Simulation summary

Formula  Space group  System  Theory  Remark  Result
Cu4SiGeTe6  Cm  -1.6% biaxial strain in the (100) plane  MACE-MPA-0 (machine-learned potential)  -  energy relative to the unstrained structure 3.730 meV per atom; mean biaxial stress (tension positive) -1.391 GPa
Ag2SSe3SiZn  Cm  -2.4% (001) biaxial strain  PET-OMAD-S (machine-learned potential)  -  energy relative to the unstrained structure 5.619 meV per atom; mean biaxial stress (tension positive) -0.990 GPa
Ti3Re8Al  P3m1  +1.5% biaxial strain in the (0001) plane  PET-OMat-S (machine-learned potential)  -  energy relative to the unstrained structure 7.723 meV per atom; mean biaxial stress (tension positive) 4.959 GPa
Mo6Ta2W  C2/m  +1% strain applied along the [001] axis  MACE-MPA-0 (machine-learned potential)  -  energy relative to the unstrained structure 1.574 meV per atom; uniaxial stress σ (positive in tension) 3.108 GPa
ordered Cd0.2Zn0.8Se0.8Te0.2  R3m  -1% (0001) biaxial strain  Stillinger-Weber (force field)  -  energy relative to the unstrained structure 2.304 meV per atom; mean biaxial stress (tension positive) -1.498 GPa
CaO8Pd4  R-3m  +3% (0001) biaxial strain  LDA  -  energy relative to the unstrained structure 17.02 meV per atom; mean biaxial stress (tension positive) 6.613 GPa
Ca2NSbZn  P21/m  (100)-plane biaxial strain: +1%, cell clamped out of plane  PBEsol  -  energy relative to the unstrained structure 1.589 meV per atom; mean biaxial stress (tension positive) 1.261 GPa
BiPbRb  P63mc  +3% (11-20) biaxial strain  r2SCAN  -  energy relative to the unstrained structure 7.554 meV per atom; mean biaxial stress (tension positive) 0.931 GPa
Cu2LaLuO5  Cm  +1.2% strain applied along the [010] axis  MACE-MPA-0 (machine-learned potential)  -  energy relative to the unstrained structure 0.960 meV per atom; uniaxial stress σ (positive in tension) 1.959 GPa
CuIr2Zr3  Cmmm  -4.5% strain applied along the [001] axis  PET-OMAD-S (machine-learned potential)  -  energy relative to the unstrained structure 4.397 meV per atom; uniaxial stress σ (positive in tension) -0.983 GPa
silicon(IV) oxide  P6322  -1.6% strain applied along the [0001] axis  rigid-ion Morse (force field)  doubtful  energy relative to the unstrained structure 2.735 meV per atom; uniaxial stress σ (positive in tension) -3.205 GPa
ordered In0.5Al0.5P0.25As0.75  Cmm2  -3% (001) biaxial strain  r2SCAN  -  energy relative to the unstrained structure 15.25 meV per atom; mean biaxial stress (tension positive) -3.382 GPa